Crystal & Symmetry & System & Method & Remark & Formation energy [eV] \\
\hline
tetragonal AuCu2GeTe4 & I-42m & Ge(i)[0], pure-element reservoirs, 32-atom supercell & r²SCAN+SOC & doubtful: it includes the strain energy of another functional's geometry & 0.8 \\
cubic Ba4SrB3N6 & Im-3m & O(i)[0], pure-element reservoirs, 28-atom supercell & DFT-PBEsol & - & -5.6 \\